Calculated properties

Within PBE+D3(BJ), ordered W₀.₅Mo₀.₅Te₂ (P2₁/m, no. 11) is found to have a shortest distance from Mo to its first shell of neighbours of 2.702 Å and a longest distance from Mo to its first shell of neighbours of 2.874 Å.